Simulation summary

initially bare Rh(100), after adsorbing 13.9 S per nm², 1.15 nm² cell by r2SCAN+rVV10 (remark: a rebuilt layer, which a real surface needn't reach; from a provisional projection; its electronic state is in doubt; r2SCAN+rVV10's magnetism here may be an artefact) => average ICOHP of the intact Rh–Rh back bonds before surface modification, for a lifted surface Rh that binds 3 added S -1.44 eV, ICOHP averaged over the remaining back bonds to Rh after the modification step, for a lifted surface Rh bonded to 3 of the added S atoms -0.80 eV